Simulation summary

| formula | system | method | remark | (+2/+1) charge transition level above the VBM of amorphous In3GaZn2O8 [eV] |
|---|---|---|---|---|
| O vacancy with added NH near the interface of amorphous Al2O3 on amorphous In3GaZn2O8 | a-In3GaZn2O8 side of interface 1, d = 0.4 Å | TASK | one site in one model; a metastable level in HSE06; the glass itself may hold the carrier; its depth differs with its charge; the same calculation in HSE06 missed its lab check | 0.83 |